In vacancy near the heterointerface of In<sub>0.5</sub>Ga<sub>0.5</sub>As grown pseudomorphically on InP(001), 2.2 Å from interface 1 on the In<sub>0.5</sub>Ga<sub>0.5</sub>As side, site with 4 As neighbors | DFT (r2SCAN) (remark: one site in one model; the defect moves or rebonds away from this site; the same calculation in HSE06 missed its lab check) | effective correlation energy U (charge +2): -0.45 eV
Si vacancy near the interface of a Hf<sub>0.5</sub>Zr<sub>0.5</sub>O<sub>2</sub>/SiO<sub>2</sub> stack on Si(001), on the Si side, 1.7 Å from interface 1 (SiO<sub>2</sub> on the top (001) face of Si), site with 4 Si nearest neighbors | DFT (r2SCAN) (remark: one site in one model; a nearby site is lower; a lower state of another sort isn't counted; includes a wider rearrangement of the stack; not converged with the cell's size; the same calculation in HSE06 missed its lab check) | effective correlation energy U (charge -1): 0.17 eV
near-interface oxygen vacancy in the a-Al<sub>2</sub>O<sub>3</sub>/SnO(001) stack, 2.8 Å from interface 2 on the SnO side, site with 4 Sn neighbors | HISS (remark: one site in one model; not converged with the cell's size; the same calculation in HSE06 missed its lab check) | effective correlation energy U (charge +1): 0.14 eV
an N vacancy near the interface of SiO2 on the polar faces of Al0.25Ga0.75N, 3.9 Å into the Al0.25Ga0.75N from interface 1, the metal face, (0001), of Al0.25Ga0.75N against SiO2, at a site bonded to 2 Al + 2 Ga | DFT (r2SCAN) (remark: one site in one model; includes a wider rearrangement of the stack; the same calculation in HSE06 missed its lab check) | effective correlation energy U (charge +1): 2.52 eV | effective correlation energy U (charge 0): 0.29 eV | effective correlation energy U (charge -1): 0.63 eV
N vacancy near the Si<sub>3</sub>N<sub>4</sub>/Al<sub>0.25</sub>Ga<sub>0.75</sub>N interface, polar faces of Al<sub>0.25</sub>Ga<sub>0.75</sub>N, interface 1, a-Si<sub>3</sub>N<sub>4</sub> on the metal face of Al<sub>0.25</sub>Ga<sub>0.75</sub>N(0001), 5.0 Å into the Si<sub>3</sub>N<sub>4</sub>, site coordinated by 3 Si | HISS (remark: one site in one model; includes a wider rearrangement of the stack; the carrier is trapped on other atoms nearby; the same calculation in HSE06 missed its lab check) | effective correlation energy U (charge +1): 1.84 eV
Al vacancy near the heterointerface of Al<sub>0.5</sub>Ga<sub>0.5</sub>N grown pseudomorphically on GaN(0001), 4.1 Å into Al<sub>0.5</sub>Ga<sub>0.5</sub>N from interface 1, Ga-face (0001) GaN against Al<sub>0.5</sub>Ga<sub>0.5</sub>N, site bonded to 4 N | DFT (r2SCAN) (remark: one site in one model; the same calculation in HSE06 missed its lab check) | effective correlation energy U (charge -1): 0.44 eV | effective correlation energy U (charge -2): 0.24 eV
N_O defect in a-In-Ga-Zn-O with a cation ratio of In:Ga:Zn = 1:1:4, O site with Ga–O = 1.83 Å, Zn–O = 1.98 Å and In–O = 2.05 Å before defect formation | HSE06 (relaxed in HSE06) (remark: a learned potential made the glass; not checked against measurements, and a related check on crystals missed; one site in one model; includes a lasting rearrangement of the glass) | effective correlation energy U: -0.31 eV
interstitial carbon near the 4H-SiC(0001)/Al<sub>2</sub>O<sub>3</sub> interface, C-face (000-1) 4H-SiC/a-Al<sub>2</sub>O<sub>3</sub> interface 2, 4.0 Å on the Al<sub>2</sub>O<sub>3</sub> side, bonded to 1 Al + 2 O in the +2 state and to 5 Al in the -4 state | HISS (remark: one site in one model; includes a wider rearrangement of the stack; not converged with the cell's size; the same calculation in HSE06 missed its lab check) | effective correlation energy U (charge +1): -0.47 eV
interstitial H near the interface of pseudomorphic Ge on Si(001), 4.1 Å into the Si from interface 1, bonded to 2 Si at charge +1, bonded to 1 Si at charge -1 | TASK (remark: one site in one model; its depth differs with its charge; the same calculation in HSE06 missed its lab check) | effective correlation energy U (charge 0): -0.17 eV
vacancy on the Ga site near the interface of HfO<sub>2</sub> and GaN (0001), interface 1: Ga-polar GaN(0001) against HfO<sub>2</sub>, site 3.5 Å into GaN with 4 N neighbours | DFT (r2SCAN) (remark: one site in one model; a broken-symmetry spin state; the same calculation in HSE06 missed its lab check) | effective correlation energy U (charge -1): 0.66 eV
As on Si's site near the interface of Si4O5N2 on Si(001), 1.6 Å into the amorphous Si4O5N2 from interface 2, at a site bonded to 1 N + 3 O | hybrid DFT (HSE06) (remark: one site in one model; includes a wider rearrangement of the stack; not converged with the cell's size; this method missed its lab check) | effective correlation energy U (charge 0): 0.48 eV
Ge vacancy defect near the (001) Ge/Al<sub>2</sub>O<sub>3</sub> interface, on the Ge side, 4.7 Å from interface 1 (Al<sub>2</sub>O<sub>3</sub> on the top (001) face of Ge), site with 4 Ge nearest neighbors | hybrid DFT (HSE06) (remark: one site in one model; includes a wider rearrangement of the stack; not converged with the cell's size; this method missed its lab check) | effective correlation energy U (charge -3): 0.32 eV
interstitial O in amorphous InGaZnO4 of low density (5.53 g/cm³), at a site where it rests at charge 0 as a peroxide ion, with O bonded to Zn at 1.89 Å, In at 2.10 Å, and O bonded to Ga at 1.88 Å, Zn at 2.13 Å | hybrid DFT (HSE06) (remark: a learned potential made the glass; not checked against measurements, and a related check on crystals missed; a single hole may be bound too weakly; one site in one model) | effective correlation energy U: -0.36 eV
an As vacancy near the interface of Al2O3 on In0.5Ga0.5As(110), 0.6 Å into the In0.5Ga0.5As from interface 1, the upper (110) face of In0.5Ga0.5As against Al2O3, at a site bonded to 1 Al + 2 Ga + 1 In | TASK (remark: one site in one model; includes a wider rearrangement of the stack; not converged with the cell's size; the same calculation in HSE06 missed its lab check) | effective correlation energy U (charge 0): -0.09 eV
Si vacancy defect near the (111) Si/Si<sub>3</sub>N<sub>4</sub> interface, 4.6 Å on the Si side of interface 1, site bonded to 4 Si atoms | hybrid DFT (HSE06) (remark: one site in one model; a nearby site is lower; a lower state of another sort isn't counted; this method missed its lab check) | effective correlation energy U (charge +1): 0.34 eV | effective correlation energy U (charge 0): 0.78 eV
substitutional N on an O site near the amorphous Al<sub>2</sub>O<sub>3</sub>/amorphous In<sub>3</sub>GaZn<sub>2</sub>O<sub>8</sub> interface, site with 1 Ga, 1 In and 2 Zn neighbors in amorphous In<sub>3</sub>GaZn<sub>2</sub>O<sub>8</sub>, 6.9 Å away from interface 1 | TASK (remark: one site in one model; includes a wider rearrangement of the stack; not converged with the cell's size; the same calculation in HSE06 missed its lab check) | effective correlation energy U (charge +2): -0.30 eV | effective correlation energy U (charge +1): -0.10 eV | effective correlation energy U (charge 0): -0.56 eV